Calculated properties

When Ag$_2$BaRh (space group R3m) is calculated with SOGGA11, the electronic DOS in a window of about ±0.2 eV centered on the Fermi energy is 0.416 states/eV per atom and the average Fermi velocity is 6.708 10⁵ m/s. We ran TASK on Mg4PdAg2 (space group R-3m) and found that its electronic DOS in a window of about ±0.2 eV centered on the Fermi energy is 0.330 states/eV per atom. We ran DFT (LDA) on In$_2$N (space group R-3m) and found that its electronic DOS in a window of about ±0.2 eV centered on the Fermi energy is 0.261 states/eV per atom. When MnTa$_2$ (space group I4/mmm) is calculated with HSE03+SOC, the electronic DOS in a window of about ±0.2 eV centered on the Fermi energy is 0.273 states/eV per atom and the average Fermi velocity is 7.298 10⁵ m/s. When Mo$_3$Nb$_2$Ta$_4$ (space group P-3m1) is calculated with TM, the electronic DOS in a window of about ±0.2 eV centered on the Fermi energy is 0.917 states/eV per atom. When PtRh$_2$Ru (space group I-4m2) (+1.5% uniaxial strain along [001], other dimensions held) is calculated with rev-vdW-DF2, the electronic DOS in a window of about ±0.2 eV centered on the Fermi energy is 1.255 states/eV per atom, the average Fermi velocity is 4.322 10⁵ m/s, the total energy per atom referenced to zero strain is 4.385 meV/atom and the uniaxial tensile stress (negative in compression) is 6.393 GPa. When HfTi2N2 (space group Immm) is calculated with vdW-DF3-opt2, the electronic DOS in a window of about ±0.2 eV centered on the Fermi energy is 0.402 states/eV per atom. We ran DFT (LDA) on ZrHfRu (space group I4mm) and found that its electronic DOS in a window of about ±0.2 eV centered on the Fermi energy is 1.005 states/eV per atom and its average Fermi velocity is 3.127 10⁵ m/s. We ran DFT-HSE06 on La$_3$N$_2$S (space group P-3m1) and found that its electronic DOS in a window of about ±0.2 eV centered on the Fermi energy is 0.202 states/eV per atom. We ran DFT-r2SCAN on Al$_3$Ru$_4$W (space group Pmmm) and found that its electronic DOS in a window of about ±0.2 eV centered on the Fermi energy is 0.391 states/eV per atom. We ran rSCAN on CuInSb (space group F-43m) (on the lattice of AgCuSb) (remark: doubtful) and found that its electronic DOS in a window of about ±0.2 eV centered on the Fermi energy is 0.347 states/eV per atom and its average Fermi velocity is 10.95 10⁵ m/s. When Sr2ScAg3 (space group P4/mmm) is calculated with DFT-r2SCAN, the electronic DOS in a window of about ±0.2 eV centered on the Fermi energy is 0.760 states/eV per atom, the polarization-averaged intraband plasma energy is 4.286 eV, the free-carrier plasma energy in the ab plane is 4.668 eV, the ħω_p,c is 3.396 eV, the direction-averaged ρλ is 13.76 10⁻¹⁶ Ω m² and the ρ$_{0λ}$ within the basal plane is 11.99 10⁻¹⁶ Ω m². When InNTi$_2$ (space group R3m) (on the lattice of Hf2InN) is calculated with AM05, the electronic DOS in a window of about ±0.2 eV centered on the Fermi energy is 0.602 states/eV per atom and the average Fermi velocity is 2.724 10⁵ m/s. We ran WC on IrLaP$_2$Pt (space group I-4m2) and found that its electronic DOS in a window of about ±0.2 eV centered on the Fermi energy is 0.666 states/eV per atom. We ran DFT-HSE06 on CoSn$_2$ (space group I4/mcm) (+1.5% uniaxial strain along [110]) and found that its electronic DOS in a window of about ±0.2 eV centered on the Fermi energy is 0.316 states/eV per atom, its total energy per atom referenced to zero strain is 2.476 meV/atom and its uniaxial tensile stress (negative in compression) is 2.778 GPa. When CaLaCu2As2 (space group P-3m1) is calculated with DFT-PBEsol, the electronic DOS in a window of about ±0.2 eV centered on the Fermi energy is 0.330 states/eV per atom, the Hill-averaged shear modulus G$_H$ is 50.90 GPa, the modulus of elasticity (Hill average) is 126.2 GPa, the elastic constant C$_{11}$ is 180.8 GPa, the elastic constant C$_{12}$ is 57.63 GPa and the elastic constant C$_{13}$ is 43.91 GPa.